We ran LAK on r2SCAN geometries on an In atom (bonded to 4 O at 2.01 to 2.14 Å) in non-crystalline InGaZnO<sub>4</sub> formed by cooling at 3 kelvin per picosecond (melt-quench model no. 3, without defects) (remark: such values missed their lab check, which had only other elements; a learned potential made the glass) and found that its quadrupole coupling C_Q of ¹¹⁵In is 292 MHz.